First-principles data

Ga2Al2Te3Se3 (Cm) by r2SCAN+rVV10 => lowest Γ-point phonon frequency excluding acoustic modes (imaginary reported as negative) 38.82 cm^-1